First-principles data

- Ti₂CO₆ in No. 21: HSE06 calculated smallest direct gap 4.716 eV
- NaSnP in P63mc: PBE+D3(BJ) calculated smallest direct gap 1.270 eV
- Ge₂O₃H₂ in No. 148: PBE0@PBE calculated smallest direct gap 7.158 eV
- GaY₃N₄ in No. 156: LDA (remark: doubtful: it relaxed to a cell whose proportions differ from the given one's by over 8%) calculated smallest direct gap 0.849 eV
- magnesium orthogermanate in No. 164, -0.5% biaxial strain in the (0001) plane: HSE06@PBE calculated smallest direct gap 5.139 eV; vs measured: Mg2GeO4 (spinel, Fd-3m): optical gap = 5.1 eV (film, spectroscopic ellipsometry)
- vacancy-ordered double perovskite rubidium hexabromostannate: GGA-PBEsol calculated smallest direct gap 1.237 eV
- In3AlGa2P6 in P31m, -2% biaxial strain in the (0001) plane: HSE06@PBE calculated smallest direct gap 1.878 eV
- Al4N3F3 in C2: HSE06@PBE calculated smallest direct gap 4.493 eV
- yttrium orthoaluminate in No. 74, -1.5% uniaxial strain along [100]: r²SCAN calculated smallest direct gap 4.968 eV
- CdMgTe₂ in No. 115: HSE06@PBE calculated smallest direct gap 2.097 eV
- GeSi₂N₄ in No. 160, +1.5% uniaxial strain along [0001]: revTPSS calculated smallest direct gap 2.520 eV
- AlGa₂LuO₆ in No. 146: HSE06@PBE calculated smallest direct gap 5.230 eV
- MgKCsSe₂ in No. 115: GGA-PBEsol calculated smallest direct gap 1.776 eV
- SnTiS₄ in No. 156, at 2 GPa: GLLB-SC calculated smallest direct gap 1.031 eV
- SbGaAs₂ in No. 6: HSE06 calculated smallest direct gap 0.609 eV
- TiZrBa₂O₆ in No. 38, -3% biaxial strain in the (001) plane: GLLB-SC calculated smallest direct gap 5.383 eV